DFT results

crystal & symmetry & case & theory & remark & result \\
\hline
beryllium-doped wurtzite ZnO (50% of cation sites) & - & stress-free, one quasi-random Zn24Be24O48 cell & LDA & not checked against measurements & static dielectric constant in the c-plane, strain-clamped 8.57; static dielectric constant parallel to c at constant strain, ε$_{∥}$^S 9.15 \\
non-crystalline In-Ga oxide of metal composition In:Ga = 1:1 & - & Ga atom (bonded to 5 O at 1.85 to 2.01 Å), defect-free, quenched sample 2 & LAK on r²SCAN geometries & such values missed their lab check; a learned potential made the glass & C_Q (e²qQ/h) of ⁷¹Ga -16.2 MHz \\
amorphous InGaZnO4 & - & Ga atom (bonded to 4 O; 3.79 Å from the defect) at an O vacancy (charge +2; the missing O was bonded to 1 In, 2 Ga and 1 Zn; nearest metals In at 2.3 Å, Zn at 2.3 Å, Ga at 2.4 Å, Ga at 2.7 Å and Ga at 2.9 Å) & LAK on r²SCAN geometries & such values missed their lab check; a learned potential made the glass; includes a lasting rearrangement of the glass & C_Q (e²qQ/h) of ⁷¹Ga -18.9 MHz \\
O vacancy in amorphous Ga–Zn–O with a cation ratio Ga:Zn of 1:2 & - & Fermi level at the conduction band minimum, against ½O2 & HISS & a learned potential made the glass; not checked against measurements & site-to-site standard deviation of the formation energy in charge state +2 0.60 eV; site-to-site standard deviation of the formation energy in charge state 0 0.38 eV \\
amorphous oxide with a metal composition of In:Ga:Zn = 3:2:1 & - & Ga atom (neighbours O at 1.79, 1.83 and 1.87 Å; nearest metal Ga at 2.73 Å; 1.84 Å from the defect) with the most spin in its sphere at an O vacancy (charge +1; the missing O was bonded to 2 In and 2 Ga; nearest metals Ga at 1.8 Å, Ga at 1.9 Å, In at 2.2 Å, In at 2.4 Å and Ga at 3.5 Å) & r²SCAN & a learned potential made the glass; this form is never the stable one in HSE06 & local s spin magnetization inside the PAW sphere 0.040 electrons; spin-up minus spin-down p occupancy of the atom's PAW sphere 0.078 electrons; spin-up minus spin-down d occupation in the atom's PAW sphere 0.020 electrons \\
P42/nmc-phase ZrO$_{2}$ with 6.25% Al and 6.25% Y cation substitution, compensated by vacancies on 3.12% of the O sites & - & stress-free, one quasi-random Zr28Al2Y2O62 cell & r²SCAN+rVV10 & - & effective coordination number (ECN) of Al 4.0; mean bond length around Al 1.834 Å; effective coordination number (ECN) of Zr 6.7; mean bond length around Zr 2.150 Å; effective coordination number (ECN) of Y 7.7; mean bond length around Y 2.330 Å \\
amorphous Ga-Zn oxide (Ga:Zn = 1:5) & - & O atom (neighbours Zn at 1.82 Å (which has 3 O), Zn at 1.94 Å (4 O), Zn at 1.94 Å (4 O); 3.07 Å from the defect) at an O vacancy holding one H (charge 0; as H on metal; the missing O was bonded to 1 Ga and 3 Zn; nearest metals Ga at 1.7 Å, Zn at 2.1 Å, Zn at 2.1 Å, Zn at 2.5 Å and Ga at 3.2 Å) & r²SCAN & a learned potential made the glass; this form is never the stable one in HSE06 & local s spin magnetization inside the PAW sphere 0.004 electrons; spin-up minus spin-down p occupancy of the atom's PAW sphere 0.050 electrons \\
monoclinic ZrO$_{2}$ & P2$_{1}$/c & $\mathrm{Rh_{Zr}}$ center, net spin 1 μB at charge 0 and 0 μB at charge -1 & DD-r²SCAN & such values missed their lab check & vertical transition energy for radiative electron capture, initial charge state 0 2.99 eV; optical ionization energy (vertical) for electron detrapping from charge -1 4.65 eV \\
clean (010) face of orthorhombic NiSi (Pnma, shortest axis b) & - & F atom (in F3Si; bonded to Si; one of 3 alike) of reacted SiF4 (split into F3Si (on Si) and F (on Si)), coverage 0.89 per nm² & RPBE ΔSCF on r²SCAN+rVV10 geometries & not checked against measurements; the thin slab distorts; the surface is metastable, as it has a lower form; other products may be lower & F 1s binding energy plus the adsorbate-free surface's work function minus the 1s binding energy of F bonded to Si in gaseous SiF$_{4}$ -3.83 eV \\
reaction IrH(CO)4(g) → Ir(s) + 7/4 C(s) + 2 CO2(g) + 1/4 CH4(g) & - & - & rev-vdW-DF2 & this method missed its lab check, putting depositions too far uphill & electronic contribution to the reaction energy -2.73 eV; Gibbs free energy change at 200 °C for gaseous reactants and products each at 1 bar -2.99 eV; Gibbs free energy change at 300 °C for gaseous reactants and products each at 1 bar -3.06 eV; Gibbs free energy change at 400 °C for gaseous reactants and products each at 1 bar -3.13 eV \\
free-standing HfO$_{2}$ slab (parent phase: monoclinic P21/c, orientation: (100), cation layers: 6) & - & with 1 × (O added as a peroxide) on each face per 27 Å² cell & r²SCAN+rVV10 & not checked against measurements & surface energy σ (mean of both faces, relative to the crystal and free O2 at 0 K) 2.44 J/m2; E − E$_{ref}$ (ref.: bulk monoclinic P21/c with isolated O$_{2}$ at 0 K) 690.5 meV per cation; energy change on O$_{2}$ uptake by the bare film to form peroxide, per oxygen atom added (negative if favored) 0.405 eV; absolute value of the vacuum-level discontinuity across the film 0.91 eV; ionisation energy change ΔIE from the bare film (bulk band-edge reference, two-face average) 0.65 eV \\
Ru & P6$_{3}$/mmc & solute element Mo at the (0001)-oriented free surface, unreconstructed, with the B step (close-packed, with a triangular microfacet), on the vicinal (01-19) surface with terraces 10.5 Å wide on average, between A and B steps in turn, one Mo per 8.1 Å of step, with Mo as an adatom on the terrace, in an hcp hollow & r²SCAN+rVV10 on rescaled PBEsol geometries & - & μ(Mo) 0.0 μB \\
amorphous SiO$_{2}$ with 4.1 OH per 100 Å² of surface & - & Si2Cl6 adsorbed, 1.45 nm² cell & r²SCAN+rVV10 & not checked against measurements; one patch of a glass that a learned potential made; the slab has a lower form & molecular adsorption energy, E(surface + molecule) − E(surface) − E(molecule) -0.77 eV \\
gaseous (tert-butylimido)tris(diethylamido)niobium (Nb(NtBu)(NEt2)3) & - & C atom (bonded to 3 H and C; the lower in binding energy of 2 such; one of 3 alike), isolated molecule & r²SCAN on r²SCAN+rVV10 geometries & - & C Bader charge (ground state) 0.03 e; Q$_{Bader}$ of C (final state, incl. core-hole charge) -1.09 e \\
Al_ad on Al/Ni-terminated NiAl(110) (CsCl type) & - & ideal cut & PBEsol + transition-state theory with r²SCAN vibrations & the same calculation in r2SCAN missed its lab check on pure metals' adatoms & log10 of the defect diffusion coefficient along [001] in cm²/s at 300 °C -5.2; log10 of the surface mass-transport diffusivity δD (cm³/s) at 100 °C along [001], stoichiometric crystal -30.0; log10 of the surface mass-transport diffusivity δD (cm³/s) at 300 °C along [001], stoichiometric crystal -22.6; log10 of the surface mass-transport diffusivity δD (cm³/s) at 400 °C along [001], stoichiometric crystal -20.6 \\
Ga$_{2}$IrLi & Fm$\bar{3}$m & r2SCAN structure & LAK & - & areal ballistic conductance for transport normal to the (001) plane 0.892 ×10¹⁵ S/m²; areal ballistic conductance for transport normal to the (110) plane 0.882 ×10¹⁵ S/m²; areal ballistic conductance for transport normal to the (111) plane 0.886 ×10¹⁵ S/m² \\
W at the Σ13 (431)[$\bar{1}$11] symmetric tilt grain boundary in bcc Mo & - & substituting on the most open Mo site, one solute atom per 1.01 nm² & r²SCAN & this method missed its lab check & segregation energy ΔE$_{seg}$ from a bulk Mo substitutional site (negative if bound) 0.10 eV \\
gas-phase dissociation Bi(vinyl)3⁻ → Bi(vinyl)2 + C2H3⁻ & - & - & ωB97M-V//ωB97X-D3(BJ) & not checked against measurements; the ion is at best metastable & reaction energy for dissociation at 0 K 1.41 eV \\
electron-induced heterolytic cleavage GeBrI → GeI⁺ + Br⁻ in the gas phase & - & - & ωB97M-V//ωB97X-D3(BJ) & not checked against measurements & thermochemical threshold at 0 K 7.24 eV \\
amorphous In-Ga oxide (In:Ga = 3:1) & - & O atom (bonded to 2 In and 1 Ga; to 3 In and 1 Ga without the defect; 2.47 Å from the defect) at an O vacancy (charge +2; the missing O was bonded to 2 In and 1 Ga; nearest metals In at 2.1 Å, Ga at 2.4 Å, In at 2.8 Å, In at 3.1 Å and In at 3.5 Å) & LAK on r²SCAN geometries & such values missed their lab check; a learned potential made the glass; includes a lasting rearrangement of the glass & ¹⁷O C_Q 5.07 MHz \\
two-atom system of uncharged Li and Tl in free space & - & lowest electronic state found, classical scattering by the repulsive part of the potential, by centre-of-mass energy & scalar-relativistic LDA & not checked against measurements & transport cross section at 100 eV 2.37 Å²; transport cross section at 300 eV 1.26 Å²; transport cross section at 1000 eV 0.561 Å²; transport cross section at 3000 eV 0.237 Å² \\
HfO$_{2}$, tetragonal, S.G. P42/nmc, 6.25% of cation sites occupied by Ti & - & clamped to the polar phase's (111) plane at -3% biaxial strain, in its own lowest orientation, one quasi-random Hf30Ti2O64 cell & r²SCAN+rVV10 & the tetragonal cell is distorted, and is tetragonal only on average & volume per cation 33.64 Å3; average in-plane stress (positive = tensile, negative = compressive) 0.4 GPa \\
gas-phase dissociation Sn(tBu)(NMe2)2⁺ → Sn(NMe2)2 + tBu⁺ & - & - & ωB97M-V//ωB97X-D3(BJ) & not checked against measurements & reaction energy for dissociation at 0 K 1.25 eV \\
SiBr$_{3}$(ads) → SiBr$_{2}$(ads) + Br(ads) on hexagonal MoSi$_{2}$(10$\bar{1}$1) (Si termination) & - & - & harmonic transition-state theory on r²SCAN+rVV10//rev-vdW-DF2 & the same calculation in rev-vdW-DF2 missed its lab check on barriers; the surface itself rearranges & log10(k$_{f}$/s⁻¹) at 200 °C 11.1; log10(k$_{f}$/s⁻¹) at 300 °C 11.4; log10(k$_{f}$/s⁻¹) at 400 °C 11.7; log10 of the reverse rate constant in s⁻¹ at 300 °C, per site at unit coverages 2.8 \\
the aqueous cleavage of the B-O bond of B(OH)2-OSi(OH)3 (a cluster model of borosilicate glass) by HF with H3O⁺ & - & 3 further explicit waters, etchant at 1 mol/L, its parts already together, associative path & B3LYP-D4/C-PCM & this method missed its lab check & Gibbs free energy increase at 25 °C between the two points that define the ωB97M-V barrier 36.2 kJ mol⁻¹ \\
W (110), bare & - & reaction HfCl4 → HfCl3* + Cl*, 1.13 nm² cell & r²SCAN+rVV10 & this method missed its lab check on barriers & transition-state energy relative to the adsorbed state 0.07 eV; transition-state energy referenced to the reactants at infinite separation -3.02 eV \\
amorphous In-Ga-Zn oxide (In:Ga:Zn = 1:1:4) & - & O atom (bonded to 1 Ga and 2 Zn at 1.79 to 1.94 Å), defect-free, quenched sample 1 & r²SCAN & such values missed their lab check; a learned potential made the glass & ¹⁷O C_Q 5.26 MHz; EFG asymmetry parameter η 0.56 \\
gaseous ScH(NHMe)2 & - & name: hydridobis(methylamido)scandium & B2GP-PLYP-D3(BJ)//ωB97X-D3(BJ) & not checked against measurements & VIE 8.58 eV; adiabatic ionization energy (rearranged cation) 6.60 eV; EA (adiabatic) 0.23 eV; anion VDE 0.54 eV \\
bare Cu(111) & - & ordered monolayer of the carboxylic acid C13H26O2 (R-COOH → RCOO* + ½ H2, R = dodecyl), 5.21 molecules per nm², 2 per cell & rev-vdW-DF2 & - & number of gauche torsions along the tails, N$_{g}$ 0 per cell; average number of bonds formed with the substrate 2 per molecule; mean bond length between adsorbate O and surface Cu 2.01 Å \\
cleavage of bromine from surface-bound SiHBr$_{2}$, with SiHBr and Br both staying adsorbed, on tetragonal WSi$_{2}$(112) terminated by silicon & - & - & RPBE//rev-vdW-DF2 & no saddle, as the path falls straight to the products & barrier along the proposed path, relative to the adsorbed reactant 0.17 eV \\
the gas-phase reaction Pt(PF3)4 → Pt(PF3)3 + PF3 & - & - & a collision-limit estimate on CCSD(T)//PBE0-D3(BJ) with Lindemann falloff & not checked against measurements & log10 of the upper limit to the rate constant in s⁻¹ at 300 °C in 100 Pa of N$_{2}$ 6.7 \\
gaseous IrHF2 & - & name: difluorohydridoiridium & ωB97M-V//ωB97X-D3(BJ) & - & ground-state 2S + 1 value 3 \\